compound & space group & method & remark & energy of mixing from Mg6AgAl and Mg6AgGa in the I4/mmm structure [meV/atom] \\
\hline
Mg12Ag2AlGa & Cmmm & r²SCAN & doubtful: it includes the strain energy of another functional's geometry & 2.133 \\